Crystal, Symmetry, Method, Interlayer binding energy without relaxation of the isolated layer [meV/Å^2], Bulk interlayer spacing [Å], Shortest distance between atoms in adjacent layers [Å]
Zn(IO3)(OH), Cc, r²SCAN+rVV10, 45.7, 5.61, 2.83
C12H12DyNaO12, C2221, r²SCAN+rVV10, 245.7, 15.14, 1.59
ZrSn2F8, C2/m, r²SCAN+rVV10, 42.9, 5.17, 2.84
C14H10N2O5Zn, P2/c, r²SCAN+rVV10, 35.1, 6.38, 1.63
Bi(N3)3, P-1, r²SCAN+rVV10, 30.8, 6.63, 2.85
C18H10Cd2N4O12, C2/m, r²SCAN+rVV10, 37.3, 5.45, 1.83
C14H22Cd2N6O12, P-1, r²SCAN+rVV10, 58.2, 5.87, 1.72
KAlH4P4O14, P-1, r²SCAN+rVV10, 99.2, 7.57, 1.51
CaC2O4·3H2O, P-1, r²SCAN+rVV10, 66.3, 6.50, 1.67
Sn4SI6, C2/m, r²SCAN+rVV10, 26.2, 6.34, 3.65
PtAlSe4 (platinum aluminum selenide), P2/m, r²SCAN+rVV10, 36.1, 5.50, 3.08
InSb2S4F, C2/m, r²SCAN+rVV10, 42.7, 5.43, 3.19
AgVO3·H2O, Pnma, r²SCAN+rVV10, 96.8, 7.69, 1.72
K2SiO2(OH)2·5H2O, P21, r²SCAN+rVV10, 159.6, 6.01, 1.56
C5H4MgN2O5, P21, r²SCAN+rVV10, 75.3, 6.14, 1.70
Te2SO7, Pmn21, r²SCAN+rVV10, 93.2, 6.93, 2.85